Computed values

Calculations on the initial uptake of SiHCl3 with no inhibitor on bare Si0.5Ge0.5(100), with buckled dimers (p(2×2)) versus amorphous SiO2 with 4.1 OH per nm² (precursor at 10 Pa) with transition-state theory on optB88-vdW//r²SCAN+rVV10 (no better than guessing on published processes) (remark: r2SCAN+rVV10 missed its lab check on sticking probabilities; first steps on ideal surfaces, not a film's selectivity; one patch of a glass that a learned potential made; the limits are for a further step that takes 1 s or no time; the slab has a lower form; this approach missed its lab check on selectivity) yield a lower bound on log10 of the ratio of the uptake rate on bare SiGe to that on SiO2 at 600 °C of 1.2 and an upper bound on the base-10 logarithm of the ratio of the uptake rate on adsorbate-free SiGe to that on SiO2 at 600 °C of 2.8.